Formula & Symmetry & Case & Method & Remark & Direction-averaged hole mass mh (harmonic mean) [m_e] \\
\hline
Ga6PAs5 & P3m1 & - & DFT-LDA & - & 0.101 \\
FeLiK2F6 & P-3m1 & - & AM05 & doubtful & 8.176 \\
LiCs2SbI6 & Fm-3m & - & DFT (PBEsol) & - & 0.894 \\
ZrCdCu2Se4 & I-42m & - & DFT (PBEsol) & doubtful & 1.232 \\
scandium tantalate (ScTaO4) & P2_1/c & -3.6% biaxial strain in the (001) plane & optB88-vdW & doubtful & 2.306 \\
InSc2AlN4 & P-4m2 & - & AM05 & doubtful & 6.081 \\
Zr2SrBaO6 & Pmm2 & +3% uniaxial strain along [001] & DFT (PBEsol) & doubtful & 2.231 \\
SrTaSbO6 & F-43m & - & DFT (PBE) & doubtful & 1.470 \\
Ge2Bi2Te5 & Cm & -2% biaxial strain in the (100) plane & DFT (PBE) & doubtful: the gap is so narrow that the bands may be inverted & 0.261 \\
KYBiTaO6 & P4mm & on the lattice of KLaBiTaO6 & DFT (PBE) & - & 1.317 \\
W3MoO12 & I4mm & -2% biaxial strain in the (001) plane & PW91 & doubtful: the gap is so narrow that the bands may be inverted & 1.552 \\
Ruddlesden-Popper Sr2SnO4 & I4/mmm & +1.6% biaxial strain in the (110) plane & DFT (PBEsol) & doubtful & 1.362 \\